Calculated properties

| crystal | symmetry | case | theory | remark | result |
|---|---|---|---|---|---|
| cubic GdAgCu4 | F-43m, No. 216 | - | DFT (PBEsol) | - | electronic DOS in a window of about ±0.4 eV centered on the Fermi energy 0.501 states/eV per atom; spin polarisation in the vicinity of the Fermi level -10.77 %; maximum site-projected spin moment 7.014 μ_B |
| trigonal K3TiTa2O9 | P-3m1, No. 164 | neutral Ta vacancy, 30-atom cell, from the pure elements | SevenNet-l3i5 (machine-learned potential) | doubtful: the cell, or its vacuum, may be too small for this result | ΔE_f 15.65 eV |